First-principles data

Task: estimate the GGA-PBE result for LaYO3 in P-3m1 (2 + 2 superlattice) (remark: doubtful).
Answer: directionally averaged hole effective mass (harmonic mean) 3.398 mₑ

Task: estimate the GGA-PBE result for In1 N3 Sc2 in #71 (remark: doubtful).
Answer: directionally averaged hole effective mass (harmonic mean) 0.588 mₑ

Q: What does GGA-PBEsol give for Sn2SeS3 in C2?
A: The directionally averaged hole effective mass (harmonic mean) is 0.510 mₑ.

Task: estimate the mBJ result for ordered Mg0.5Zn0.25Cd0.25Te in #115 (2 + 2 superlattice).
Answer: directionally averaged hole effective mass (harmonic mean) 0.454 mₑ

Task: estimate the TPSS result for ordered Cd0.25Mg0.75Se0.5S0.5 in #6 (2 + 2 superlattice).
Answer: directionally averaged hole effective mass (harmonic mean) 0.674 mₑ

Q: What does mBJ give for Cd1 Hg2 S3 Se3 Zn3 in #8 (1 + 1 superlattice)?
A: The directionally averaged hole effective mass (harmonic mean) is 0.399 mₑ.

Task: estimate the GLLB-SC result for SnSiC2 in P63mc.
Answer: directionally averaged hole effective mass (harmonic mean) 0.496 mₑ

Q: What does GGA-PBEsol give for Cd1 Hg2 S6 Zn3 in #8?
A: The directionally averaged hole effective mass (harmonic mean) is 0.219 mₑ.

Q: What does GGA-PBE give for NaAlS2 in P3m1 (remark: doubtful)?
A: The directionally averaged hole effective mass (harmonic mean) is 0.958 mₑ.

Q: What does GGA-PBE give for Mg3P2 in Pn-3m?
A: The directionally averaged hole effective mass (harmonic mean) is 0.617 mₑ.

Q: What does LAK give for In2Al2AsPSb2 in Pmm2 (1 + 1 superlattice)?
A: The directionally averaged hole effective mass (harmonic mean) is 0.163 mₑ.

Q: What does GGA-PBE give for ordered Cd0.5Zn0.5Se0.25Te0.75 in #25?
A: The directionally averaged hole effective mass (harmonic mean) is 0.151 mₑ.